Calculated properties

Mo2As3 (No. 12), uniaxially strained by -2% along [001] / HSE / density of states N(E) averaged over approximately EF ± 0.2 eV 0.286 states/eV per atom
palladium silicide (No. 189), uniaxially strained by -1.5% along [11-20] / GGA-PBEsol / density of states N(E) averaged over approximately EF ± 0.2 eV 0.209 states/eV per atom / strain energy per atom 1.101 meV/atom / axial stress under uniaxial loading (tensile positive) -1.646 GPa
Ba6MgPbO2 (No. 225) / MS0 / density of states N(E) averaged over approximately EF ± 0.2 eV 0.892 states/eV per atom
PtCu3 (No. 129) / TM / density of states N(E) averaged over approximately EF ± 0.2 eV 0.501 states/eV per atom
LaPtAuPb2 (No. 129) / r²SCAN / density of states N(E) averaged over approximately EF ± 0.2 eV 0.419 states/eV per atom
Ba4Mg3Zn (No. 123), biaxially strained by -1.2% in the (001) plane / LDA / density of states N(E) averaged over approximately EF ± 0.2 eV 0.828 states/eV per atom / strain energy per atom 0.813 meV/atom / mean in-plane normal stress in the tension-positive convention -0.337 GPa
Co2NiGe (No. 123) / PBEsol+SOC / density of states N(E) averaged over approximately EF ± 0.2 eV 1.357 states/eV per atom / largest on-site spin moment 1.030 μ_B / largest magnitude of the atomic orbital moment μL 0.066 μ_B
V2CoIn (Immm) / WC / density of states N(E) averaged over approximately EF ± 0.2 eV 1.077 states/eV per atom / average Fermi velocity 2.158 10⁵ m/s